amorphous SiO2 bearing 4.1 OH per nm², with adsorbed SiF2, coverage 0.69 per nm², reacted: its Si on 1 O and 1 Si, inserted into a surface bond, and in the surface 1 Si-O bond opened
functional: ωB97M-V//r2SCAN+rVV10
remark: the same calculation in r2SCAN+rVV10 missed its lab check; one small patch, and a learned potential made the glass; the surface is metastable, as it has a lower form; other products may be lower
energy of reactive adsorption from the gas phase, negative for exothermic adsorption: -1.42 eV